Simulation summary

Al₈Fe₄Gd [I4/mmm] by r2SCAN -> closest Fe–Fe contact distance 2.50 angstrom, d_NN(Fe–Al) 2.53 angstrom, d_NN(Gd–Al) 2.99 angstrom
NiCrO4·H2O [C2/c] by r2SCAN+U -> d_NN(O–H) 0.99 angstrom, d_NN(Cr–O) 1.63 angstrom, d_NN(Ni–O) 1.98 angstrom
InTl₂Cs₃Cl₆ [C2/m] by r2SCAN+rVV10 -> d_NN(In–Cl) 3.21 angstrom, d_NN(Tl–Cl) 3.22 angstrom, d_NN(Cs–Cl) 3.42 angstrom
LaCoH4 [Cmcm] by r2SCAN -> d_NN(Co–H) 1.66 angstrom, d_NN(La–H) 2.42 angstrom